Calculated properties

Crystal	Space group	Method	Result
CuSeS	Pmn2₁	DFT-r2SCAN	C11 110 GPa; C12 59.3 GPa; C13 51.6 GPa; C22 94.4 GPa; C23 71.4 GPa; C33 145 GPa
Pt₅Ni₅V₂	C2/m	DFT-r2SCAN	C46 1.3 GPa
V₁₀Si₆C	P3̄1m	DFT-r2SCAN	C11 424 GPa; C12 130 GPa; C13 106 GPa; C33 401 GPa; C44 143 GPa; C15 12.2 GPa
V₃P	P4₂/n	DFT-r2SCAN	C11 302 GPa; C12 203 GPa; C13 140 GPa; C33 357 GPa; C44 114 GPa; C66 140 GPa